Within AM05, HfNbTiGeO8 (space group P222) (remark: doubtful: the cells may be in different spin or electronic states, so their differences needn't come from the stated change) is found to have a net magnetic moment μ of 0.03 μ_B/atom.
The (100) surface of NiCoCaP2 (space group I-4m2) (d_slab = 5.7 Å) was studied in PBEsol, where its net magnetic moment μ equals 0.00 μ_B/atom.
The (11-20) surface of ordered CrAs0.5Sb0.5 (space group P-6m2) (d_slab = 3.8 Å) was studied in PBE, where its net magnetic moment μ equals 1.49 μ_B/atom.
Within PBE, the (001) surface of K2NiF4-type CrSr2O4 (d_slab = 19.1 Å) is found to have a net magnetic moment μ of 0.29 μ_B/atom.
Within WC, Fe2As (space group P4/nmm) is found to have a net magnetic moment μ of 1.04 μ_B/atom.
Within vdW-DF2, MnSiSb2 (space group P3m1) is found to have a net magnetic moment μ of 0.85 μ_B/atom.
Within PBEsol, FeB-type MnB (space group Pnma) is found to have a net magnetic moment μ of 0.89 μ_B/atom. Measurements on MnB (Pnma) find a saturation moment per atom of 0.96 μB (extrapolated to 0 K).
Within PBEsol, TiMnAsSb (space group P3m1) is found to have a net magnetic moment μ of 0.85 μ_B/atom.
Within r2SCAN, tetragonal rutile VO2 is found to have a net magnetic moment μ of 0.33 μ_B/atom.
B2 FeCo was studied in PBE, where its net magnetic moment μ equals 2.26 μ_B/atom. Experimentally, it has a saturation moment per atom of 2.5 μB (ordered CsCl type, 298 K, atomically ordered, approximate value).
VTaO4 (space group I-4m2) was studied in AM05, where its net magnetic moment μ equals 0.32 μ_B/atom.
Within LDA, the (110) surface of Fe3NiB2 (space group Fmm2) (3.6 Å film) is found to have a net magnetic moment μ of 1.08 μ_B/atom.
Within PBEsol, a (0001) film of Co (about 10 Å thick, with Ir for the outermost Co) is found to have a net magnetic moment μ of 1.12 μ_B/atom.
Within PBEsol, the (110) surface of PtMnSb (space group F-43m) (d_slab = 10.9 Å) is found to have a net magnetic moment μ of 1.34 μ_B/atom.
A (110)-oriented film of Fe (t ≈ 14 Å, outermost Fe atoms replaced with Ru) was studied in LDA, where its net magnetic moment μ equals 1.54 μ_B/atom.
The (110) surface of B2 MnNi (d_slab = 12.2 Å) was studied in PBEsol, where its net magnetic moment μ equals 2.15 μ_B/atom.
Within optB86b-vdW, the (110) surface of CuNi2Ir (space group Pmmm) (d_slab = 8.5 Å) is found to have a net magnetic moment μ of 0.24 μ_B/atom.
CdNiCl4 (space group C2/m) was studied in rVV10, where its net magnetic moment μ equals 0.33 μ_B/atom.
A sheet of GeCrTe3 was studied in MS2, where its net magnetic moment μ equals 0.60 μ_B/atom.
Fe2Si (space group I4/mmm) was studied in r2SCAN, where its net magnetic moment μ equals 1.11 μ_B/atom.
The (110) surface of FeCu3 (space group P4/mmm) (5.4 Å film) was studied in PBE, where its net magnetic moment μ equals 0.72 μ_B/atom.
A (001) film of Sr2FeO4 (about 12 Å thick (on the ordered crystal's own axes), with Pb for the outermost Sr) was studied in PBE, where its net magnetic moment μ equals 0.47 μ_B/atom.
The (111) surface of Ni (d_slab = 8.0 Å) was studied in WC, where its net magnetic moment μ equals 0.64 μ_B/atom.
Within HSE06, a nanosheet of VTiTe4 (space group P2/m) (thickness 1 layer) is found to have a net magnetic moment μ of 0.28 μ_B/atom.